At the ωB97X-D3(BJ) level, the ligand-exchange pathway from WO₂Cl₂ + SiH₂I₂ to WO₂ClI + SiH₂ClI in the gas phase shows an entropy of reaction at 298 K and 1 bar of 11.4 J/(mol K) and a ZPE contribution to the enthalpy of reaction of 0.5 kJ/mol. At the ωB97X-D3(BJ) level, the gas-phase abstraction reaction of RhF₆ with SiCl₃ to give RhF₅ and SiCl₃F shows an entropy of reaction at 298 K and 1 bar of 17.2 J/(mol K) and a ZPE contribution to the enthalpy of reaction of 1.0 kJ/mol.